Computed values

ZrTi4Mn in C2/m, (010) surface, 8.9 Å film by PBEsol => density of states within about 0.2 eV of the Fermi level 1.395 states/eV per atom
Sr4Sb2N, (100) film, thickness: approx. 10 Å, indexing: ordered cell, substitution: As for outermost Sb by r2SCAN => density of states within about 0.2 eV of the Fermi level 1.042 states/eV per atom
SnNb2 in I4/mmm by PBEsol => density of states within about 0.2 eV of the Fermi level 0.502 states/eV per atom, mean Fermi velocity 4.465 10⁵ m/s, shear modulus (Hill average) 85.40 GPa, Young's modulus (Hill average) 218.7 GPa, elastic constant C11 249.5 GPa, elastic constant C12 129.2 GPa
SnNb4C2S in P-6m2, (11-20)-oriented surface, 8.1 Å slab by PBEsol => density of states within about 0.2 eV of the Fermi level 0.686 states/eV per atom
ordered Hf0.5Zr0.5N in Pmmn by HSE06 => density of states within about 0.2 eV of the Fermi level 0.227 states/eV per atom
AgMgSr6 in I4/mmm, (100)-oriented surface, 14.3 Å slab by SOGGA => density of states within about 0.2 eV of the Fermi level 1.186 states/eV per atom
AuPdLaCa in F-43m, (110)-oriented surface, 5.1 Å slab by PBEsol => density of states within about 0.2 eV of the Fermi level 0.779 states/eV per atom
In3Ag7 in C2/m, (100)-oriented surface, 21.9 Å slab by PBEsol => density of states within about 0.2 eV of the Fermi level 0.299 states/eV per atom
MAX-phase GaV2C, (10-10)-oriented surface, 10.0 Å slab by r2SCAN => density of states within about 0.2 eV of the Fermi level 0.730 states/eV per atom
ordered V2Ge0.5Si0.5N in P-6m2 by HSE06 => density of states within about 0.2 eV of the Fermi level 0.644 states/eV per atom
HfNiAs2 in Pnma, (001)-oriented surface, 13.0 Å slab by PBEsol => density of states within about 0.2 eV of the Fermi level 0.584 states/eV per atom
InSbTe4 in C2/m, (010) surface, 8.6 Å film by PBEsol => density of states within about 0.2 eV of the Fermi level 0.518 states/eV per atom
NaPoSe2 in I41/amd, (101)-oriented surface, 10.7 Å slab by TM => density of states within about 0.2 eV of the Fermi level 0.171 states/eV per atom
SnCu2P2 in P-3m1, (10-11)-oriented surface, 11.8 Å slab by HSE06 => density of states within about 0.2 eV of the Fermi level 0.318 states/eV per atom
AuCo2Zr2 in P4/mbm, (100)-oriented surface, 6.9 Å slab by HSE06 => density of states within about 0.2 eV of the Fermi level 0.617 states/eV per atom
LaBa3O4 in C2/m by BEEF-vdW => density of states within about 0.2 eV of the Fermi level 0.244 states/eV per atom
Au4HfMg3 in P4/mmm, (110)-oriented surface, 6.9 Å slab by r2SCAN+SOC => density of states within about 0.2 eV of the Fermi level 0.482 states/eV per atom
GaSrSi in P-6m2, (11-20)-oriented surface, 10.4 Å slab by HSE12s => density of states within about 0.2 eV of the Fermi level 0.340 states/eV per atom
Ir2BaB2 in I4/mmm, (101)-oriented surface, 3.7 Å slab by PBEsol (remark: doubtful) => density of states within about 0.2 eV of the Fermi level 0.570 states/eV per atom
CuPd2Fe in P4/mmm, (110)-oriented surface, 7.7 Å slab by r2SCAN => density of states within about 0.2 eV of the Fermi level 0.636 states/eV per atom, largest spin moment on one atom 3.431 μB
Zn4LaMg2 in I4/mmm, (100)-oriented surface, 10.4 Å slab by PBEsol (remark: doubtful) => density of states within about 0.2 eV of the Fermi level 0.507 states/eV per atom
AgYCa2 in P4mm by HSE06 => density of states within about 0.2 eV of the Fermi level 0.888 states/eV per atom, mean Fermi velocity 3.465 10⁵ m/s
BaRh2Sb in R-3m, (11-20) surface, 4.5 Å film by HSE06 => density of states within about 0.2 eV of the Fermi level 0.637 states/eV per atom
MnCaSb2 in P4/nmm by HSE06 (remark: not the ground state) => density of states within about 0.2 eV of the Fermi level 0.325 states/eV per atom, spin polarisation near the Fermi level 0.41 %, largest spin moment on one atom 4.285 μB